| formula | symmetry | theory | remark | E_mix (ref. Ga2AlSb3 and In2AlSb3, both Cm) [meV/atom] |
|---|---|---|---|---|
| In3GaAl2Sb6 | Cm, monoclinic | HSE06 | doubtful: it includes the strain energy of another functional's geometry | -0.081 |
| InGa3Al2Sb6 | Cm, monoclinic | r2SCAN+SOC | doubtful: it includes the strain energy of another functional's geometry | 6.593 |